{"compound": "Al5Ti", "space_group": "C2/m", "method": "PBEsol+DMFT", "maximum PM-phase persistent d-shell moment [μ_B]": 0.322, "largest instantaneous d-electron local moment [μ_B]": 1.702, "ratio of the quasiparticle effective mass to the band mass": 1.164}
{"compound": "Ge3SbTe5Tl", "space_group": "Cm", "system": "Se_{Te} defect (site 3 of 5), 1 in 15", "method": "HSE06", "remark": "doubtful: it includes the strain energy of another functional's geometry", "ΔE_sub [eV]": -0.09}